First-principles data

PBEsol ΔSCF on r²SCAN+rVV10 geometries run on MgO(100) (clean surface), O atom (bonded to Mo, and to Mg of the surface; O-Mo 1.71 Å, O-surface Mg 2.18 Å) of intact adsorbed MoO2Cl2, adsorbate coverage of 0.71 per nm² (remark: not checked against measurements; a bond of the surface opens; less sure, as electrons probably drifted into a level that the hole pulls down) finished: core-level O 1s binding-energy shift (relative to O bonded to Mo in gaseous MoO2Cl2) = -2.63 eV
r²SCAN ΔSCF run on zircon-type HfSiO₄, hydrogen–hydrogen complex (Hᵢ–Hᵢ), charge 0, atom: Hf with 8 O at 2.12 to 2.26 Å and 2 H at 2.22 Å, 2.2 Å from the defect (remark: such values missed their lab check, which had only other elements; the frozen core may make Hf's shifts 10 to 20% too large) finished: core-level Hf 4f binding-energy shift (relative to the perfect crystal) = 0.17 eV, initial-state part of the Hf 4f shift (relative to the perfect crystal) = 0.21 eV, final-state (screening) part of the Hf 4f shift (relative to the perfect crystal) = -0.04 eV
CCSD(T)//PBE0-D3(BJ) run on the gas-phase reaction LaHCl2 → LaCl2 + H (remark: not checked against measurements) finished: bond dissociation enthalpy at 298 K = 288.1 kJ/mol
B2GP-PLYP-D3(BJ)//ωB97X-D3(BJ) run on gas-phase dissociative electron attachment e⁻ + Sn(nBu)Cl3 → SnCl3⁻ + nBu (remark: not checked against measurements) finished: thermochemical threshold energy at 0 K = -1.27 eV